cubic Ta (space group No. 229), under a constant hydrostatic tension of 2 GPa, in tension along [100], other stresses relaxed, stress and strain counted from the hydrostatic state
functional: r²SCAN
volume change (at 15% tensile strain): 3.9 %
volume change (at 16.4% tensile strain): 4.2 %
volume change (at 17.5% tensile strain): 4.4 %
volume change (at 18.1% tensile strain): 4.4 %
volume change (at 18.8% tensile strain): 4.4 %
volume change (at 20% tensile strain): 4.5 %

cubic Ge (space group No. 227), in uniaxial strain normal to (110), lateral lattice held
functional: r²SCAN
volume change (at 1.2% tensile strain): 1.2 %
volume change (at 3% tensile strain): 3.0 %
volume change (at 6% tensile strain): 6.0 %
volume change (at 9% tensile strain): 9.0 %
volume change (at 12% tensile strain): 12.0 %
volume change (at 15% tensile strain): 15.0 %

cubic GaAs (space group No. 216), in compression along [100], other stresses relaxed
functional: r²SCAN
volume change (at 0.8% compressive strain): -0.3 %
volume change (at 2% compressive strain): -0.8 %
volume change (at 4% compressive strain): -1.5 %
volume change (at 6% compressive strain): -2.2 %
volume change (at 8% compressive strain): -2.8 %
volume change (at 10% compressive strain): -3.4 %

AlN (space group No. 186), ordered alloy with C on 1 of 8 N sites, wurtzite structure, neutral Al8N7C cell of symmetry Cm, in tension along [0001], other stresses relaxed
functional: r²SCAN
remark: the cell distorts with no load, and only one orientation of that was followed
volume change (at 1% tensile strain): 0.5 %
volume change (at 2.5% tensile strain): 1.3 %
volume change (at 3.1% tensile strain): 1.6 %

hexagonal GaN (space group No. 186), wurtzite structure, in uniaxial strain normal to (11-20), lateral lattice held
functional: r²SCAN
volume change (at 1.2% tensile strain): 1.2 %
volume change (at 3% tensile strain): 3.0 %
volume change (at 6% tensile strain): 6.0 %
volume change (at 9% tensile strain): 9.0 %
volume change (at 12% tensile strain): 12.0 %
volume change (at 15% tensile strain): 15.0 %

Au (space group Fm-3m), in tension along [100], other stresses relaxed
functional: r²SCAN
volume change (at 1% tensile strain): 0.1 %
volume change (at 2.5% tensile strain): 0.2 %
volume change (at 5% tensile strain): 0.6 %
volume change (at 7.5% tensile strain): 1.2 %

Mo (space group Im-3m), in tension along [110], other stresses relaxed
functional: r²SCAN
volume change (at 15% tensile strain): 7.1 %
volume change (at 17.5% tensile strain): 8.7 %
volume change (at 20% tensile strain): 10.2 %

hexagonal TaN (space group No. 187), WC-type structure, under a constant hydrostatic tension of 2 GPa, in tension along [2-1-10], other stresses relaxed, stress and strain counted from the hydrostatic state
functional: r²SCAN
volume change (at 15% tensile strain): 9.0 %
volume change (at 17.5% tensile strain): 10.3 %
volume change (at 20% tensile strain): 11.7 %
volume change (at 22.5% tensile strain): 12.8 %
volume change (at 25% tensile strain): 13.6 %
volume change (at 27.5% tensile strain): 14.4 %